{"formula": "CuScSe2", "sg": "R-3m", "xc": "DFT (r2SCAN)", "effective mass of electrons [mₑ]": 0.75}
{"formula": "Cd6LaSc", "sg": "P4/mmm", "case": "+1.6% biaxial strain in the (001) plane", "xc": "DFT (PBEsol)", "average volume per atom [Å³ per atom]": 22.4}
{"formula": "Ge4MnSe5", "sg": "I4", "xc": "DFT (PBEsol)", "remark": "not the ground state", "single-crystal elastic constant C44 [GPa]": 19.59, "largest local magnetic moment (spin contribution) [μB]": 4.279, "Hill-averaged Poisson ratio": 0.234, "polycrystalline longitudinal elastic wave velocity vl [km s⁻¹]": 4.239, "transverse wave speed cT in a polycrystalline solid [km s⁻¹]": 2.498, "Debye temperature from elastic constants [K]": 298.5}
{"formula": "NiSi3Ta", "sg": "P2/m", "xc": "hybrid DFT (HSE06)", "average volume per atom [Å³ per atom]": 14.0}
{"formula": "Y2Co2In", "sg": "Immm", "xc": "PET-OMat-S (machine-learned potential)", "wavenumber of the lowest-lying optical phonon at the Brillouin zone centre (negative if imaginary) [cm-1]": 110.1}
{"formula": "C16H11BrO", "sg": "P2_1/c", "case": "at 1.5 GPa", "xc": "HISS", "theoretical band gap Eg [eV]": 2.78}
{"formula": "AgBa4P", "sg": "P2/m", "xc": "DFT (r2SCAN)", "formation enthalpy [eV/atom]": -0.54}
{"formula": "CaRuPb2O6", "sg": "R3", "case": "R3 order with 71% unlike pairs", "xc": "PBEsol+DMFT", "maximum PM-phase persistent d-shell moment [μB]": 1.820, "maximum instantaneous local moment of a d shell [μB]": 2.325}
{"formula": "Ba2AlGaSn2H2", "sg": "P3m1", "case": "+2.25% uniaxial strain along [0001]", "xc": "hybrid DFT (HSE06)", "theoretical band gap Eg [eV]": 0.97}
{"formula": "NaO8S2Sc", "sg": "C2/m", "xc": "DFT (r2SCAN)", "remark": "doubtful: two programs disagree under PBEsol", "cell length c [angstrom]": 7.098}
{"formula": "MoPt2Se3Te3", "sg": "P3m1", "xc": "rev-vdW-DF2", "average volume per atom [Å³ per atom]": 23.3}
{"formula": "Ca2IrNbO6", "sg": "Fm-3m", "xc": "DFT (r2SCAN)", "wavenumber of the lowest-lying optical phonon at the Brillouin zone centre (negative if imaginary) [cm-1]": -223.0}
{"formula": "GaIY", "sg": "P-3m1", "xc": "vdW-DF2", "average volume per atom [Å³ per atom]": 31.7}
{"formula": "C4HfMoSi2", "sg": "P3m1", "xc": "DFT (PBEsol)", "formation enthalpy [eV/atom]": 0.17}
{"formula": "Mo2SSe2Te", "sg": "P3m1", "xc": "DFT-LDA", "theoretical Eg^dir [eV]": 0.710}
{"formula": "BBi2Ni6", "sg": "Fm-3m", "xc": "TM", "average volume per atom [Å³ per atom]": 12.8}
{"formula": "AuCoCuNi2", "sg": "P4mm", "case": "-0.8% biaxial strain in the (001) plane", "xc": "DFT-LDA", "theoretical band gap Eg [eV]": 0.00}
{"formula": "ordered Cs0.5Na0.5Br", "sg": "P4/nmm", "xc": "HSE06+BSE", "BSE refractive index at 589 nm": 1.830}
{"formula": "Fe2Ga3Mn", "sg": "Cmmm", "xc": "PET-OMat-S (machine-learned potential)", "average volume per atom [Å³ per atom]": 13.0}
{"formula": "Br2ClTi", "sg": "Ama2", "xc": "hybrid DFT (HSE06)", "remark": "doubtful: it includes the strain energy of another functional's geometry", "formation enthalpy [eV/atom]": -1.58}
{"formula": "CH2ClI", "sg": "Pna2_1", "case": "+0.5% biaxial strain in the (001) plane", "xc": "DFT-LDA", "effective mass of electrons [mₑ]": 1.63}
{"formula": "MnF3", "sg": "C2/c", "case": "spins up-down-up-down", "xc": "DFT (r2SCAN)", "density of states N(E) averaged over approximately EF ± 0.4 eV [states/eV per atom]": 0.603, "largest local magnetic moment (spin contribution) [μB]": 3.587, "E − E(FM start) [meV per Mn atom]": 453.1, "experimental value": "MnF3 (monoclinic, C2/c): ordered moment = 4 μB (for Mn, 4.2 K)"}
{"formula": "Al5Pt4Ta", "sg": "P4/mmm", "case": "on the lattice of TaNi4Al5", "xc": "DFT (r2SCAN)", "density of states N(E) averaged over approximately EF ± 0.2 eV [states/eV per atom]": 0.275}
{"formula": "gamma-titanium aluminide", "sg": "P4/mmm", "case": "-1% uniaxial strain along [001]", "xc": "MACE-MPA-0 (machine-learned potential)", "average volume per atom [Å³ per atom]": 16.1}
{"formula": "anti-Ruddlesden–Popper Ca4As2O", "sg": "I4/mmm", "xc": "MACE-MPA-0 (machine-learned potential)", "bulk modulus K [GPa]": 57}
{"formula": "Ga3Ta2", "sg": "P-1", "xc": "r²SCAN-L", "average volume per atom [Å³ per atom]": 16.4}
{"formula": "CoReTi4", "sg": "Cmmm", "xc": "HISS+SOC", "average volume per atom [Å³ per atom]": 14.9}
{"formula": "Ag2Au9Pd", "sg": "C2/m", "xc": "EAM (force field)", "wavenumber of the lowest-lying optical phonon at the Brillouin zone centre (negative if imaginary) [cm-1]": 47.36}
{"formula": "Ni2Pd", "sg": "P2/m", "xc": "MACE-MPA-0 (machine-learned potential)", "remark": "without LO-TO splitting", "top zone-centre optical mode [cm-1]": 250}
{"formula": "ordered Cd0.5Zn0.5Te", "sg": "Pna2_1", "case": "-1.2% uniaxial strain along [001]", "xc": "mBJ", "effective mass of electrons [mₑ]": 0.15}
{"formula": "ordered Hg0.375Zn0.625S0.75Te0.25", "sg": "P3m1", "xc": "DFT (PBEsol)", "bulk modulus K [GPa]": 61}
{"formula": "Al2AuCuTe4", "sg": "I-4", "case": "at 2 GPa", "xc": "GW (G0W0 from r²SCAN)", "theoretical band gap Eg [eV]": 1.88}